Computed values

TaCu3Te4 in P-43m by the study of doping limits (r2SCAN+rVV10, against HSE06's band edges) → n-type doping limit below the CBM 0.24 eV, p-type pinning level E_pin − E_VBM -0.29 eV
K3SbO4 in P2/c by the study of doping limits (r2SCAN, against HSE06's band edges) → n-type doping limit below the CBM 1.25 eV
Cd4BeS5 in I-4 by the study of doping limits (r2SCAN, against HSE06's band edges) → n-type doping limit below the CBM -0.47 eV, p-type pinning level E_pin − E_VBM 0.03 eV, higher of the two doping limits, each measured into the gap from its band edge 0.03 eV
ordered Mg0.5Hg0.25Zn0.25Se in I-42m by the study of doping limits (r2SCAN, against HSE06's band edges) → n-type doping limit below the CBM -0.14 eV, p-type pinning level E_pin − E_VBM 0.21 eV
HgIn2SiAs4 in I-42m by the study of doping limits (r2SCAN, against HSE06's band edges) → n-type doping limit below the CBM -0.551 eV, p-type pinning level E_pin − E_VBM 0.37 eV
Ga2Sr3P4 in C2/c by the study of doping limits (r2SCAN, against HSE06's band edges) → n-type doping limit below the CBM 0.06 eV, p-type pinning level E_pin − E_VBM -0.24 eV
Ruddlesden-Popper SnBa2O4 in I4/mmm by the study of doping limits (r2SCAN, against HSE06's band edges) → n-type doping limit below the CBM 0.04 eV, p-type pinning level E_pin − E_VBM 0.82 eV
GaMg2AgTe4 in I-42m by the study of doping limits (r2SCAN, against HSE06's band edges) → n-type doping limit below the CBM 0.71 eV, p-type pinning level E_pin − E_VBM 0.45 eV, higher of the two doping limits, each measured into the gap from its band edge 0.71 eV
KSmTe2 in R-3m by the study of doping limits (r2SCAN+rVV10, against HSE06's band edges) → n-type doping limit below the CBM -0.62 eV, p-type pinning level E_pin − E_VBM -0.16 eV
ordered Mg0.2Hg0.8Te in I-4m2 by the study of doping limits (r2SCAN+rVV10, against HSE06's band edges) → n-type doping limit below the CBM -0.42 eV, p-type pinning level E_pin − E_VBM -0.13 eV, lower of the n-type and p-type doping limits -0.42 eV
Ag5SiO4 in Pnnm by the study of doping limits (r2SCAN, against HSE06's band edges) → n-type doping limit below the CBM 0.09 eV
spinel In2CdO4 by the study of doping limits (r2SCAN, against HSE06's band edges) → n-type doping limit below the CBM -1.41 eV, p-type pinning level E_pin − E_VBM 1.86 eV, lower of the n-type and p-type doping limits -1.41 eV
TaSbO4 in Pnna by the study of doping limits (r2SCAN, against HSE06's band edges) → n-type doping limit below the CBM 1.43 eV
WSr3O6 in P21/c by the study of doping limits (r2SCAN, against HSE06's band edges) → n-type doping limit below the CBM 0.26 eV
Ag2ZnC2O6 in R-3 by the study of doping limits (r2SCAN, against HSE06's band edges) → n-type doping limit below the CBM 1.19 eV
HgCu2SiTe2Se2 in C2 by the study of doping limits (r2SCAN, against HSE06's band edges) → n-type doping limit below the CBM 0.365 eV, p-type pinning level E_pin − E_VBM -0.18 eV
Ga8Te12S3 in C2/c by the study of doping limits (r2SCAN+rVV10, against HSE06's band edges) → n-type doping limit below the CBM 0.43 eV, p-type pinning level E_pin − E_VBM -0.08 eV
ScIn3Se6 in R3 by the study of doping limits (r2SCAN, against HSE06's band edges) → n-type doping limit below the CBM -0.46 eV, p-type pinning level E_pin − E_VBM 0.49 eV
BaAu2SnS4 in C2221 by the study of doping limits (r2SCAN+rVV10, against HSE06's band edges) → n-type doping limit below the CBM 0.37 eV
Sn2La2O7 pyrochlore by the study of doping limits (r2SCAN, against HSE06's band edges) → n-type doping limit below the CBM 0.11 eV, p-type pinning level E_pin − E_VBM 0.99 eV, lower of the n-type and p-type doping limits 0.11 eV
V2CaO6 in Pbcn by the study of doping limits (r2SCAN, against HSE06's band edges) → n-type doping limit below the CBM 0.55 eV, p-type pinning level E_pin − E_VBM 1.70 eV
In3AgAs2Te2 in P-4m2 by the study of doping limits (r2SCAN, against HSE06's band edges) → n-type doping limit below the CBM -0.42 eV
MgZn3O4 in P-43m by the study of doping limits (r2SCAN, against HSE06's band edges) → n-type doping limit below the CBM -1.67 eV, p-type pinning level E_pin − E_VBM 0.16 eV
chalcopyrite GaCuTe2 by the study of doping limits (r2SCAN, against HSE06's band edges) → n-type doping limit below the CBM 0.609 eV, p-type pinning level E_pin − E_VBM -0.38 eV